In3AlP2As2 [Amm2], +1% uniaxial strain along [001] by DFT (r2SCAN) => strain energy 0.501 meV/atom, applied uniaxial stress (σ > 0 for tension) 0.633 GPa
ordered AlP₀.₅As₀.₅ [P3m1, #156], -2.4% (0001) biaxial strain by GFN1-xTB (tight binding) => strain energy 12.35 meV/atom, average in-plane stress (tensile positive) -4.003 GPa
hcp Al [P63/mmc], -1.6% uniaxial strain along [0001] by vdW-DF2 (remark: doubtful) => strain energy 0.566 meV/atom
Ca4Bi2O [I4/mmm], +4.5% shear strain between [001] and [110] by MACE-MPA-0 (machine-learned potential) => strain energy 5.108 meV/atom, shearing stress (τ) 1.273 GPa
hafnon (hafnium orthosilicate), +3% (001) biaxial strain, out-of-plane dimension fixed by DFT-LDA => strain energy 28.06 meV/atom, average in-plane stress (tensile positive) 13.53 GPa
Bi1 La3 O12 Sc4 [P1, #1], -2% (001) biaxial strain by DFT (PBEsol) => strain energy 7.605 meV/atom, average in-plane stress (tensile positive) -4.767 GPa
Cs1 F6 K1 Pb1 [P3m1, #156], -3% (0001) biaxial strain by SevenNet-0 (machine-learned potential) => strain energy 3.801 meV/atom, average in-plane stress (tensile positive) -0.920 GPa
Rb3NaAuICl2 [Pm], +2.25% shear strain between [100] and [010] by DFT (r2SCAN) => strain energy 0.344 meV/atom, shearing stress (τ) 0.131 GPa
C1 Si7 [P4̄m2, #115], -2.4% (110) biaxial strain by hybrid DFT (HSE06) => strain energy 14.22 meV/atom, average in-plane stress (tensile positive) -5.593 GPa
ordered Mg₀.₅Zn₀.₅O [I4₁/amd, #141], uniaxially strained by -2.4% along [001], zero transverse strain by DFT (r2SCAN) => strain energy 5.208 meV/atom, applied uniaxial stress (σ > 0 for tension) -7.484 GPa
orthorhombic cesium lead tribromide [Pnma, #62], +0.8% uniaxial strain parallel to [001] by DFT-LDA => strain energy 0.175 meV/atom, applied uniaxial stress (σ > 0 for tension) 0.202 GPa
Ca1 Hg1 I2 [R3̄m, #166], +1.5% (112̄0) biaxial strain by DFT (PBEsol) => strain energy 0.926 meV/atom, average in-plane stress (tensile positive) 0.239 GPa
Ba4 Bi1 O1 P1 [I4mm, #107], strained +1.5% in shear between [100] and [001] by vdW-DF-cx => strain energy 0.371 meV/atom, shearing stress (τ) 0.232 GPa
Ca3 Mg1 O4 [Cmmm, #65], -1.6% uniaxial strain parallel to [001] by BEEF-vdW => strain energy 2.036 meV/atom, applied uniaxial stress (σ > 0 for tension) -2.955 GPa
KAgZn3O4 [Cm], +2.4% biaxial strain in the (010) plane, other dimensions held by DFT (r2SCAN) => strain energy 9.681 meV/atom, average in-plane stress (tensile positive) 4.486 GPa
tetragonal YNbO4 [I41/a], +0.75% uniaxial strain along [001] by MACE-MPA-0 (machine-learned potential) => strain energy 0.341 meV/atom, applied uniaxial stress (σ > 0 for tension) 1.133 GPa